β-Si3N4(0001) slab with 6.0 NH2 and 6.0 NH surface sites per nm², reaction N-SiH(NMe2)2* + NH3 + NH3 → N-SiH(NH2)(NMe2)* + HNMe2 + NH3 (co-reactant's ligand exchange; following N-H* + SiH(NMe2)3 → N-SiH(NMe2)2* + HNMe2; the grafted Si is bonded to one NH of the surface), periodic cell with a 1.50 nm² cross section | HSE06-D3(BJ)//r2SCAN+rVV10 (remark: r2SCAN+rVV10 missed its lab check on barriers) | transition-state energy above the adsorbed reactants 1.61 eV | barrier height measured from the separated reactants 0.92 eV | reverse energy barrier from the product state before desorption 1.38 eV
HCl-treated TiO2 anatase (001) (bare before treatment, 5.5 HCl/nm² adsorbed), removal of one surface atom as H2O(g), lateral cell area of 1.28 nm² | rev-vdW-DF2//r2SCAN+rVV10 (remark: not checked against measurements; a rebuilt layer, which a real surface needn't reach; an upper bound; the starting surface has a lower form) | energy required for removal at the least strongly held site found, any ligands being taken from the surface 0.94 eV
theta-Al2O3, sulfur at an interstitial site, in the most stable geometry along its diffusion pathway | HSE06 hybrid DFT (remark: not checked against measurements) | relaxation volume for q = -2, EF at the VBM 18.1 Å^3 | relaxation volume (charge state -2, electron reservoir at the CBM) 3.5 Å^3
As3≡Ga• dangling bond near the Al2O3/In0.5Ga0.5As(110) interface, 0.8 Å into the In0.5Ga0.5As from interface 2, the lower (110) face of In0.5Ga0.5As against Al2O3, total charge 0, reaction: Ga• + H2 → Ga-H + H | LC-ωPBE (remark: one path at one site in one model; may include a change elsewhere in the stack; not checked against measurements) | reaction energy ΔEr with non-interacting reactants and non-interacting products 1.21 eV